crystal; case; method; ECN of Sc; average bond distance of Sc to its bonded neighbors [Å]; ECN of Hf; average bond distance of Hf to its bonded neighbors [Å]; ECN of O; average bond distance of O to its bonded neighbors [Å]
polar orthorhombic (Pca21) HfO2 with Sc on 6.25% of the cation sites and compensating vacancies on 1.56% of the O sites; film constrained in plane to the (001) net of the polar phase, biaxially strained by +3%, own lowest-energy orientation, alloy modeled by one Hf30Sc2O63 SQS; r²SCAN+rVV10; 5.9; 2.146; 6.5; 2.137; 3.3; 2.138
polar orthorhombic (Pca21) HfO2 with Sc on 12.5% of the cation sites and compensating vacancies on 3.12% of the O sites; film constrained in plane to the (111) net of the polar phase, biaxially strained by -2%, own lowest-energy orientation, alloy modeled by one Hf28Sc4O62 SQS; r²SCAN+rVV10; 6.1; 2.115; 6.6; 2.114; 3.4; 2.114